Calculated properties

C15 LaRu2 in Fd-3m | vdW-DF3-opt2 | ΔH_f: -0.1 eV per atom
alpha-FeP₄ | OFR2 | ΔH_f: -0.4 eV per atom